Simulation summary

When Pu2CaSr3N6 (C2/m, No. 12) is calculated with r2SCAN, the magnitude of the spin contribution to the plutonium magnetic moment in the presence of SOC is 2.66 Bohr magnetons and the net spin magnetisation including spin-orbit coupling is 5.70 μB per formula unit.